Calculated properties

r²SCAN+rVV10 run on tetragonal (P42/nmc) phase of ZrO2 doped with Lu on 6.25% of cation sites, with 1.56% of the O sites vacant for charge compensation, clamped to the polar phase's (111) plane at +2% biaxial strain, in its own lowest orientation, one quasi-random Zr30Lu2O63 cell finished: mean biaxial stress (tension positive) = 4.2 GPa